Task: estimate the DFT (r2SCAN) result for Ti4Rh3 intermetallic in R-3.
Answer: L* value 79, a* (CIELAB colour) 3, colour coordinate b* 11 and chroma in the CIE L*a*b* colour space 11

Q: What does DFT (r2SCAN) give for NbRh5Pt6 in Immm?
A: The L* value is 88, the a* (CIELAB colour) is 0.00, the colour coordinate b* is 0.00 and the chroma in the CIE L*a*b* colour space is 0.00.

Task: estimate the DFT (r2SCAN) result for the lanthanum tin iodide La5Sn3I in P6_3/mcm.
Answer: L* value 73, a* (CIELAB colour) -4, colour coordinate b* 3 and chroma in the CIE L*a*b* colour space 5

Q: What does DFT (r2SCAN) give for YScNi4 intermetallic in F-43m?
A: The L* value is 83, the a* (CIELAB colour) is 4, the colour coordinate b* is 5 and the chroma in the CIE L*a*b* colour space is 6.

Task: estimate the DFT (r2SCAN) result for the yttrium tin silicide YSnSi in Cmcm.
Answer: L* value 77, a* (CIELAB colour) -1, colour coordinate b* 3 and chroma in the CIE L*a*b* colour space 4

Q: What does DFT (r2SCAN) give for Mg6AgAu5 in Cmmm?
A: The L* value is 95, the a* (CIELAB colour) is -1, the colour coordinate b* is 0.00 and the chroma in the CIE L*a*b* colour space is 1.

Task: estimate the DFT (r2SCAN) result for U2PtAl3 intermetallic in P6_3/mmc.
Answer: L* value 80, a* (CIELAB colour) 2, colour coordinate b* 3 and chroma in the CIE L*a*b* colour space 3

Q: What does DFT (r2SCAN) give for the titanium gallium phosphide Ti5Ga2P2 in Cmce?
A: The L* value is 76, the a* (CIELAB colour) is 2, the colour coordinate b* is 2 and the chroma in the CIE L*a*b* colour space is 3.

Q: What does DFT (r2SCAN) give for ZrCuAuAl intermetallic in P-6m2?
A: The L* value is 76, the a* (CIELAB colour) is -2, the colour coordinate b* is 1 and the chroma in the CIE L*a*b* colour space is 2.

Q: What does DFT (r2SCAN) give for ordered Y3GeTe0.5S1.5 in C2/m?
A: The L* value is 63, the a* (CIELAB colour) is 2, the colour coordinate b* is 0.00 and the chroma in the CIE L*a*b* colour space is 2.

Q: What does DFT (r2SCAN) give for the rhodium telluride Rh7Te in Fm-3m?
A: The L* value is 89, the a* (CIELAB colour) is 0.00, the colour coordinate b* is 2 and the chroma in the CIE L*a*b* colour space is 2.

Task: estimate the DFT (r2SCAN) result for CaPd4ZnSn2 intermetallic in R-3m.
Answer: L* value 76, a* (CIELAB colour) 12, colour coordinate b* 11 and chroma in the CIE L*a*b* colour space 16

Task: estimate the DFT (r2SCAN) result for CaIn4Ga2 intermetallic in Cmmm.
Answer: L* value 90, a* (CIELAB colour) 0.00, colour coordinate b* 0.00 and chroma in the CIE L*a*b* colour space 0.00

Task: estimate the DFT (r2SCAN) result for Ti3IrN in Pm-3m.
Answer: L* value 76, a* (CIELAB colour) 0.00, colour coordinate b* 4 and chroma in the CIE L*a*b* colour space 4

Task: estimate the r2SCAN+rVV10 result for the barium tin arsenide Ba2SnAs2 in P4/mbm.
Answer: L* value 70, a* (CIELAB colour) -2, colour coordinate b* -1 and chroma in the CIE L*a*b* colour space 2

Task: estimate the DFT (r2SCAN) result for Ca2PdGe in Amm2.
Answer: L* value 76, a* (CIELAB colour) 3, colour coordinate b* 8 and chroma in the CIE L*a*b* colour space 9